DFT results

| Compound | Symmetry | System | Method | Remark | Result |
|---|---|---|---|---|---|
| orthorhombic ruthenium diboride | - | Rh in dilute solid solution | r²SCAN | it replaces Ru; with a chemical potential of -0.94 eV for the replaced atom | heat of solution from its element -0.21 eV |
| Zn2Sn2AsP3 | C2 | Zn vacancy | r²SCAN with HSE06 band edges | - | unpaired electrons (charge +2) 0.00; unpaired electrons (charge +1) 1; unpaired electrons (charge 0) 0.00; unpaired electrons (charge -2) 0.00 |
| Ga0.733Mn0.267Sb | F-43m | chemically disordered alloy | r²SCAN+rVV10 | - | volume 28.7 Å³ per atom |
| Ni8GeSi7 (01-1) | P-1 | terminated by Si over Ni, Si and Ni | r²SCAN | - | work function 4.77 eV |
| RbNdW2O8 (20-1) | C2/c | terminated by O (out of 3 O) over 2 O (out of 3 O), W, O, RbNd, O, W, 3 O, 3 O and W, from the bulk band edges | HSE06 | 4f levels left out | ionization energy 7.66 eV |
| alpha-LiErO2 (103) | - | terminated by Er over O, from the bulk band edges | r²SCAN | 4f levels left out | ionization energy 4.23 eV |
| SrCuAs | P63/mmc | As vacancy, in the growth that favours it most | r²SCAN with HSE06 band edges | further charges may be stable | formation energy with Fermi level in mid gap 2.49 eV |
| Al8Si (301) | I4/mmm | terminated by Al8Si over Al8Si | r²SCAN | - | tensile surface stress averaged over directions 2.2 N/m |
| Cs3NaMo2O8 | P-3m1 | (11-20) surface, ending in 2 O over Cs3NaMo2O4 | r²SCAN | - | outer atoms move out from slab middle (O) -0.03 Å |
| SiAsTe3 | R-3 | N on Te's site | HSE06 | - | transition level above valence band (0/-1) 0.00 eV; transition level below conduction band (0/-1) 1.03 eV |
| SrNb2O6 | P21/c | Nb vacancy, site 4e at 0.48 0.03 0.36 | r²SCAN with HSE06 band edges | - | transition level above valence band (0/-5) 2.33 eV; transition level below conduction band (0/-5) 2.20 eV |
| NpBr2F | R3m | - | r²SCAN+rVV10 | - | sizes of spin moments (with spin-orbit coupling, Np) 3.37 μB; net spin moment (with spin-orbit coupling) 3.88 μB per formula unit |
| La3SbO7 (100) | Cmcm | terminated by La over 3 O, from the bulk band edges | HSE06 | - | electron affinity -1.01 eV |
| Lu(SeO3)F | P21/m | F on O's site, site 2e at 0.08 0.25 0.47 | HSE06 | - | transition level above valence band (+1/0) 2.36 eV; transition level below conduction band (+1/0) 3.05 eV; transition level above valence band (0/-1) 3.32 eV; transition level below conduction band (0/-1) 2.09 eV |
| RuSi4P4 | P1 | ruthenium-site vacancy (V_Ru), at the chemical potential limit most favorable to the defect | r²SCAN with HSE06 band edges | - | formation energy with Fermi level in mid gap 2.67 eV |
| Rb3AuPb4 (010) | Pmmn | terminated by half a layer of Rb over Pb | r²SCAN | The ionisation energy lies outside the usual range, so it may be wrong | outer atoms move out from slab middle (Rb) -0.23 Å |
| BaFeNiAs2 (101) | I-4m2 | terminated by half a layer of Ba over Fe | r²SCAN | - | work function 2.60 eV |
| ZnSnSbP | Cc | (010) surface, ending in SnSb over P | r²SCAN+rVV10 | - | empty surface states below conduction bottom 0.23 eV; tensile surface stress averaged over directions 0.6 N/m |
| bismuth scandate (BiScO3) | R3c | substitutional nitrogen impurity at the oxygen site (N_O) | HSE06 | further charges may be stable | transition level above valence band (+3/-1) 1.40 eV; transition level below conduction band (+3/-1) 2.89 eV |
| Ca5MgIn4 (100) | P4/mmm | terminated by MgIn4 over 5 Ca | r²SCAN | - | work function 3.87 eV |
| InPaI6 | C2/m | - | r²SCAN+rVV10 | - | nearest neighbours (Pa–I) 2.93 Å; nearest neighbours (In–I) 3.32 Å |
| LaMgFe2Al7 (100) | Pbam | terminated by Al over Mg | r²SCAN | - | tensile surface stress averaged over directions 0.7 N/m |
| Li3Au (100) | Fm-3m | terminated by half a layer of Li over LiAu | r²SCAN | - | surface energy 0.66 J/m² |
| La8CoRuRh2 (010) | P2/m | terminated by half a layer of La2Co over La2Rh | r²SCAN | - | surface energy 0.93 J/m² |
| Sr2P6O17 | P21 | interstitial hydrogen atom (H_i) | HSE06 | - | transition level above valence band (+1/-1) 4.09 eV; transition level below conduction band (+1/-1) 3.39 eV |
| magnesium indium sulfide (MgIn2S4) | Fd-3m | indium on the magnesium site (In_Mg), at the chemical potential limit most favorable to the defect | r²SCAN with HSE06 band edges | - | formation energy with Fermi level at valence band top (charge +1) -2.04 eV; formation energy with Fermi level at valence band top (charge -1) 3.02 eV |
| LaCu2O4 (001) | I41/a | terminated by half a layer of Cu over 2 O | r²SCAN | - | outer atoms move out from slab middle (Cu) -0.65 Å |
| wurtzite boron nitride | - | substitutional beryllium impurity at the boron site (Be_B), at the chemical potential limit most favorable to the defect | r²SCAN with HSE06 band edges | further charges may be stable | formation energy with Fermi level in mid gap -0.31 eV |
| Mg2CdS3 | Fdd2 | S on Cd's site | r²SCAN with HSE06 band edges | - | transition level above valence band (-1/-2) 2.45 eV; transition level below conduction band (-1/-2) 1.12 eV |
| Y2S3 | Pnma | Fe on Y's site, site 4c at 0.01 0.25 0.19, in the growth that favours it most | r²SCAN with HSE06 band edges | - | formation energy with Fermi level in mid gap 1.58 eV |
| LaPdIn2 | Cmcm | (001) surface, ending in half a plane of In over In and, on the other side, ending in half a plane of In over LaPd | r²SCAN | - | mean surface energy 1.06 J/m²; mean tensile surface stress averaged over directions 1.5 N/m |
| Ca0.875Sr0.125V4O9 | P4/n | chemically disordered alloy | r²SCAN+U | - | formation energy -2.65 eV per atom |